DFT results

crystal, symmetry, case, functional, remark, surface energy [J/m²]
La3Co2Ge4(010) slab, C2/m, 6.2 Å slab, SevenNet-0 (machine-learned potential), -, 0.94
BaSr4Ca8, C2/m, "(110) surface, 15.5 Å film", HSE12, doubtful: it includes the strain energy of another functional's geometry, 0.47
NbMoN, P4/nmm, "(100) surface, 10.8 Å film", PET-OMat-S (machine-learned potential), -, 2.60
KNaTl2O2(010) slab, Cm, 7.1 Å slab, HISS, doubtful: it includes the strain energy of another functional's geometry, 0.22
NbCrTe5, P21/m, "(010) surface, 7.6 Å film", DFT-HSE06, doubtful: it includes the strain energy of another functional's geometry, 0.63
gamma-LiFeO2(001) slab, -, 4.1 Å slab, DFT-r2SCAN, -, 0.95
Cs2RbNbOF5(100) slab, I4mm, 9.9 Å slab, AM05, doubtful: it includes the strain energy of another functional's geometry, 0.29
V3C(100) slab, Pmmn, 4.1 Å slab, PET-OMat-S (machine-learned potential), -, 2.39